Simulation summary

r2SCAN+rVV10 gives the reaction SiH3* → SiH2* + H* (decomposition of an adsorbed fragment; the group's H moves to a surface Si atom that is three or more bonds from its site, and its Si atom bonds to a surface Si atom that is two bonds from its site) at the two atoms of one dimer (Si-SiH3 and Si-H) on otherwise adsorbate-free Si(001)-2×1 at −1.5% in-plane strain (surface supercell of 2.29 nm²) (remark: a bare dimer is flat rather than buckled in some state) a zero-point correction to the reaction energy of 0.02 eV.
r2SCAN+rVV10 gives the etch step *RuCl3 + *Cl → RuCl4(g) (the Ru is an adatom, and takes Cl from the terrace) on Ru(10-10) with 6.5 Cl/nm² on the terrace (cell area 0.92 nm²) (remark: a structure isn't fully relaxed; r2SCAN+rVV10's magnetism here may be an artefact; the open-shell product is less sure) a zero-point correction to the reaction energy (to the separated products) of -0.06 eV.
r2SCAN+rVV10 gives the reaction La-O + NH3 → La-NH2 + H-O of one molecule with one La-O bond in amorphous phase of La2O3 (at one representative 2.34 Å La–O bond, attacked La coordinated by 7 O, leaving O by 4 La at 96°, 102° and 102° to that bond) (remark: a learned potential made the glass; other bonds change too; the attacked bond doesn't fully break) a zero-point correction to the reaction energy (from the free gas and the empty glass) of 0.04 eV.
r2SCAN+rVV10 gives the reaction Hf-N + HCl → Hf-Cl + H-N of one molecule with one Hf-N bond in amorphous phase of Hf2Si2O5N2 (at one 2.06 Å bond picked for a low product, with the attacked Hf bonded to 5 O and 1 N, and the leaving N to 1 Si and 2 Hf at angles of 100° and 120° to the bond) (remark: a learned potential made the glass; other bonds change too; the molecule falls apart with no barrier; the attacked bond doesn't fully break; counted from a lower form of the glass) a zero-point correction to the reaction energy (from the free gas and the empty glass) of 0.17 eV.
r2SCAN+rVV10 gives the reaction Si2H6(g) → SiH3* + SiH3* (dissociative adsorption) at the two atoms of one dimer (bare As and bare As) on clean AlAs(001)-c(4×4)β surface (site on the central dimer of its block, 1.28 nm² cell) (remark: other bonds change too) a zero-point correction to the reaction energy (from the separated reactants to the product) of 0.02 eV.
r2SCAN+rVV10 predicts that the reaction Y-O + H2 → Y-H + H-O of one molecule with one Y-O bond in amorphous Y2O3 (at one 2.49 Å bond picked as typical, with the attacked Y bonded to 5 O, and the leaving O to 4 Y at angles of 102°, 114° and 115° to the bond) (remark: a learned potential made the glass; other bonds change too; the molecule falls apart with no barrier) has a zero-point correction to the reaction energy (from the free gas and the empty glass) of 0.21 eV.
r2SCAN+rVV10 predicts that the reaction OH* + H* → H2O(g) (recombinative desorption) at an adatom and the nearest rest atom (N-H and Ga-OH) on otherwise hydrogen-terminated GaN(0001) 2×2 surface with nitrogen adatoms (surface supercell of 1.05 nm²) (remark: other bonds change too) has a zero-point correction to the reaction energy (to the separated products) of -0.08 eV.
r2SCAN+rVV10 predicts that the etch step HCl(g) → Cl (on 2 Zr) + H (on 1 O), with the surface's O-Zr formed (HCl splitting its H-Cl bond, starting over Zr and O) on clean monoclinic ZrO2(001) surface (in-plane cell area of 1.07 nm²) (remark: the surface is metastable, as it has a lower form) has a zero-point correction to the reaction energy (from the separated reactants to the product) of 0.15 eV.